We ran HSE06+D3 on a two-dimensional crystal of ordered MoS$_{0.5}$Se$_{0.5}$Te [C2/m] (2-layer) and found that its electron affinity χ is 3.26 eV. When Ge substituting for In (site 1 of 2) in Zr5AgIn4 [P4/mmm] (1 in 16) is calculated with SOGGA11 (remark: doubtful: it includes the strain energy of another functional's geometry), the energy of substitution is -0.27 eV. We ran DFT (r2SCAN) on CePdGa$_6$ [P4/mmm] and found that its average DOS within approximately ±0.4 eV of the Fermi level is 1.320 states/eV per atom. When ordered MgSe$_{0.25}$Te$_{0.75}$ [R3m] is calculated with hybrid DFT (HSE06), the theoretical width of the largest electronic gap close to E$_F$ is 2.796 eV and the theoretical ε(lowest unoccupied) − ε(highest occupied) is 2.796 eV. When the (010) facet of Ge$_3$O$_4$ [Pbam] (20.9 Å thick layer) is calculated with hybrid DFT (HSE06), the theoretical energy band gap is 2.51 eV. We ran hybrid DFT (HSE06) on the (10$\bar{1}$0) facet of La$_3$CrAl$_3$Ge$_2$ [P$\bar{6}$2m] (12.4 Å thick layer) and found that its total magnetic moment per atom is 0.43 μB per atom. When the (001) surface of α-TeVO4 [P21/c] (12.1 Å film) is calculated with DFT (r2SCAN), the average nearest-neighbor distance is 1.811 angstrom, the slab thickness between the outermost nuclei is 10.86 angstrom and the smallest interatomic separation is 1.596 angstrom. When the (11$\bar{2}$0) facet of Ta$_2$WN$_3$ [P$\bar{6}$m2] (7.3 Å thick layer) is calculated with hybrid DFT (HSE06), the theoretical energy band gap is 0.00 eV. We ran hybrid DFT (HSE06) on BeHg$_2$Te$_3$ [Cmc2$_1$] and found that its volume per atom is 30.2 Å³ per atom. We ran DFT-PBEsol on Ta$_2$NbMo$_3$Co$_{15}$Pt$_3$ [P1] and found that its volume per atom is 12.0 Å³ per atom. We ran hybrid DFT (HSE06) on the (10$\bar{1}$1) facet of Nb$_6$Cu$_7$ [R$\bar{3}$m] (12.6 Å thick layer) and found that its theoretical energy band gap is 0.00 eV. We ran hybrid DFT (HSE06) on the (100) facet of Au$_3$InSb$_2$ [I4/mmm] (7.9 Å thick layer) and found that its theoretical energy band gap is 0.00 eV. When a neutral Cd vacancy in Cd4AsSe2I [I-42m] (32-atom cell, from the pure elements) is calculated with DFT (r2SCAN), the energy of formation is 3.00 eV. When the (110) surface of VMnRuZn [F-43m] (6.2 Å film) is calculated with PBEsol+DMFT, the largest local d moment surviving at long times in the paramagnet is 3.523 μB and the largest unscreened (instantaneous) d-shell local moment is 3.664 μB. When Ca-site Lu (12-fold site) in Ca$_3$Au$_2$Zn$_2$Sb$_4$ [P$\bar{3}$m1] (1 in every 9 substituted) is calculated with GAM (remark: doubtful: it includes the strain energy of another functional's geometry), the energy of substitution is 1.24 eV. We ran DFT (r2SCAN) on the (110) facet of MnP-type NiGe (7.2 Å thick layer) and found that its average DOS within approximately ±0.2 eV of the Fermi level is 0.515 states/eV per atom.